Calculations on Fe2Pd5Pt (I4/mmm) with PBEsol yield an energy of mixing ΔE_mix (reference states: FePt3 and FePd3, both in space group Pm-3m) of -7.805 meV per atom, a Poisson's ratio (Hill) of 0.330, a polycrystalline P-wave velocity of 5.061 km s⁻¹, an aggregate shear-wave velocity VS of 2.550 km s⁻¹ and a Debye temperature (elastic) of 352.8 K.